compound; symmetry; system; theory; remark; result; experimental value
Cs3Ca2Cl7; I4/mmm, tetragonal; -; r2SCAN; -; "D_calc 2.96 g/cc; energy relative to the most stable decomposition products -1 meV atom⁻¹; E_coh per atom 3.83 eV/atom"; -
Ce3PuO8; Cmmm, orthorhombic; -; r2SCAN; -; "D_calc 8.23 g/cc; energy relative to the most stable decomposition products 2 meV atom⁻¹; E_coh per atom 6.84 eV/atom"; -
Rb2AgAuI6; C2/m, monoclinic; -; r2SCAN+rVV10; -; "D_calc 5.18 g/cc; energy relative to the most stable decomposition products 3 meV atom⁻¹; E_coh per atom 2.52 eV/atom"; -
ReO(CN); P3m1, trigonal; -; r2SCAN; -; E_form -0.1 eV/atom; -
MgTi2SnO6; R-3, rhombohedral; -; r2SCAN; -; magnetic moment per atom 0.0 μB/atom; -
Cu2MnFeS4; Pm, monoclinic; -; r2SCAN; -; "largest site-resolved magnetic moment 3.87 Bohr magnetons; net magnetization 0.00 T; absolute value of the spin polarization at E_F 0.0 %; FM stabilisation energy against the most favourable competing order -168 meV per magnetic atom"; -
K2LiScP2; P-4m2, tetragonal; -; r2SCANh; -; magnetic moment per atom 0.0 μB/atom; -
CsRb2Bi; Fm-3m, cubic; -; r2SCAN+rVV10; -; "D_calc 4.73 g/cc; energy relative to the most stable decomposition products -25 meV atom⁻¹; E_coh per atom 1.77 eV/atom"; -
FeI3; P-31m; -; r2SCAN+rVV10; -; E_form -0.3 eV/atom; -
RbFeF4; P-62m; -; r2SCAN+U; -; magnetic moment per atom 0.0 μB/atom; -
TlLaF6; C2, monoclinic; metal: Li, role: cathode; r2SCAN; -; "average discharge voltage to a 1.5 V cutoff vs. Li metal 3.67 V; specific capacity Q for Li at potentials ≥ 1.5 V 176 mAh/g; volume change on Li uptake down to 1.5 V 27 %"; -
Li3NiFe2O6; P-1; -; r2SCAN+U; -; "D_calc 4.46 g/cc; energy relative to the most stable decomposition products 25 meV atom⁻¹"; -
BeCl2; I-43m, cubic; -; DD-RSH-CAM; -; computed DD-RSH-CAM direct–fundamental gap difference E_g,dir − E_g 0.00 eV; -
cubic perovskite CsCdBr3; -; -; r2SCAN; -; magnetic moment per atom 0.0 μB/atom; -
tolovkite (IrSbS); -; -; PBE; -; E_form -0.5 eV/atom; -
Sr2Mn2BiAs3; Cm, monoclinic; -; r2SCAN; -; computed band gap 0.0 eV; -
HfTaRu2Sb2; I-42d, tetragonal; -; PBE; -; E_form -0.4 eV/atom; -
Ag4WO4; F-43m, cubic; -; r2SCAN; -; average volume per atom 20 Å^3/atom; -
CuCoP2O7; P1, triclinic; -; r2SCAN+U; -; "D_calc 4.08 g/cc; energy relative to the most stable decomposition products 13 meV atom⁻¹"; -
Ca2Zr3O8; R-3m; -; HSE06; -; magnetic moment per atom 0.0 μB/atom; -
Na2O2; P-62m, hexagonal; -; r2SCAN+rVV10; -; magnetic moment per atom 0.0 μB/atom; -
PdO2; P-3m1, trigonal; -; vdW-DF-cx; -; "D_calc 6.68 g/cc; energy relative to the most stable decomposition products 12 meV atom⁻¹"; PdO2 (rutile, P42/mnm): density = 7.44 g/cm³ (powder, pycnometric)
NbCrSi; P-62m, hexagonal; -; r2SCAN; -; "largest site-resolved magnetic moment 2.36 Bohr magnetons; net magnetization 0.58 T; absolute value of the spin polarization at E_F 29 %; FM stabilisation energy against the most favourable competing order 45 meV per magnetic atom"; -
TmAgP2Se6; P-31c, trigonal; -; r2SCAN+rVV10; 4f moments left out; magnetic moment per atom 0.0 μB/atom; -
SrHg2ZnO4; I4/mcm, tetragonal; -; r2SCAN; -; magnetic moment per atom 0.0 μB/atom; -
KAgMn3Se4; Cmm2, orthorhombic; -; r2SCAN+rVV10; -; "largest site-resolved magnetic moment 4.04 Bohr magnetons; net magnetization 0.00 T; FM stabilisation energy against the most favourable competing order -354 meV per magnetic atom"; -
GdRhZn; Pnma; -; r2SCAN; -; E_form -0.7 eV/atom; -
LiAgMgS2; P2/m, monoclinic; -; PBE; -; E_form -0.9 eV/atom; -
Sr3WO6; P21/c, monoclinic; -; r2SCAN; -; E_form -3.0 eV/atom; -
BaSrCe2O6; P21/m, monoclinic; -; r2SCAN; -; E_form -3.4 eV/atom; -
K2C3O4F6; Cm, monoclinic; -; PBE0; -; magnetic moment per atom 0.0 μB/atom; -
Cs2P3; Fmmm, orthorhombic; -; LAK; -; D_calc 3.25 g/cc; -